First-principles data

compound	space group	system	theory	remark	result
Cr3CAs	No. 63	-	PBEsol	-	formation energy -0.15 eV/atom
intermetallic MgVBe2	No. 25	-	r²SCAN	-	density 2.94 g/cm³; energy above competing phases 178 meV/atom; cohesive energy 3.50 eV/atom; states at Fermi level 0.42 per eV per atom
Ti3CuC2	P63/mmc	-	r²SCAN	-	bulk modulus 164 GPa
Ba2Mg3O5 (barium magnesium oxide)	No. 63	-	r²SCAN	-	volume 14.3 Å³/atom
Rh2CCl2	No. 164	-	r²SCAN	the magnetic order is undecided	largest atomic moment 0.39 μB; magnetisation 0.15 T; size of the spin polarisation at Fermi level 38 %; lead of parallel spins over the best other order 0.0 meV per magnetic atom
FeSi3P5	P1	-	r2SCAN+rVV10	-	net magnetic moment 0.09 μB/atom
CuBeO2	P42/mmc	-	r2SCAN+U+rVV10	-	bulk modulus 198 GPa
Hf25Zr6FeC32	Pm-3m	double counting: fixed, bands: r2scan, kelvin: 600	r2SCAN+DMFT at 600 K with a fixed double counting, paramagnetic	-	paramagnet's gap by DMFT 0.0 eV; paramagnet's largest lasting local moment along one axis by DMFT 1.18 μB; largest instantaneous local moment along one axis by DMFT 1.94 μB